Calculated properties

CsBiGeS₄ (#14)
functional: r²SCAN+rVV10 shifted to the HSE06 gap
refractive index at 589 nm (nearly perpendicular to the ab plane): 2.55
refractive index at 589 nm (along b): 2.70
refractive index at 589 nm (at 10° from a): 2.73

PaO₂F (#156)
functional: r²SCAN shifted to the HSE06 gap + SOC
refractive index at 589 nm (across c): 2.00
refractive index at 589 nm (along c): 2.18